{"formula": "decomposition of surface-bound HCO to surface-bound CO and hydrogen adatom on W(110)", "xc": "harmonic transition-state theory on optB88-vdW//rev-vdW-DF2", "remark": "the same calculation in rev-vdW-DF2 missed its lab check on barriers", "200 °C forward rate constant, log10(k/s⁻¹)": 4.6, "300 °C forward rate constant, log10(k/s⁻¹)": 6.2, "400 °C forward rate constant, log10(k/s⁻¹)": 7.4, "log10 of the site-normalized backward rate constant in s⁻¹ at unit coverages, 300 °C": 4.8}
{"formula": "fluorinated rutile SnO2(110) surface with F coverage of 9.3 nm⁻²", "case": "reaction Sn(CH3)* + F* + Al(CH3)3(g) → Sn(CH3)2* + AlF(CH3)2(g) at a top Sn atom (originally bonded to 5 O and 1 F), 1.29 nm² surface cell", "xc": "r2SCAN+rVV10", "remark": "not checked against measurements; a state may be metastable; sensitive to the slab's thickness", "reaction energy of ligand uptake [eV]": 1.37}
{"formula": "bare InP(111)A-(2×2)", "case": "reaction Zn(C2H5)2(g) → ZnC2H5* + C2H5* (dissociative adsorption; ZnC2H5 goes to the P atom and C2H5 to the In atom) at two bonded surface atoms (bare In and bare P), 1.80 nm² surface cell", "xc": "r2SCAN+rVV10", "net Bader charge of the reacting In atom at the saddle point [e]": 0.93, "net Bader charge of the reacting P atom at the saddle point [e]": -0.87, "net Bader charge of the reacting Zn atom at the saddle point [e]": 0.80, "net Bader charge of the reacting C atom at the saddle point [e]": -0.34}
{"formula": "gas-phase reaction IrH(PF3)4 → Ir(PF3)4 + H", "xc": "a collision-limit estimate on ωB97M(2)//PBE0-D3(BJ)", "remark": "not checked against measurements", "upper limit of log10 k∞ (k∞ in s⁻¹) at 200 °C": -21.2, "upper limit of log10 k∞ (k∞ in s⁻¹) at 300 °C": -14.3, "upper limit of log10 k∞ (k∞ in s⁻¹) at 400 °C": -9.5}